Calculated properties

When the gas-phase protolysis TaBr3Cl2 + HCl → TaBr2Cl3 + HBr is calculated with ωB97X-D3(BJ), the r(Ta–Cl) for the bond formed in the first product is 2.31 Å, the first-product Mayer bond order for the newly created Ta–Cl bond is 1.16, the q_Ta (Hirshfeld, product 1) is 0.55 e, the new H–Br bond length in the second product is 1.42 Å and the MBO(H–Br) for the new bond in the second product is 0.99.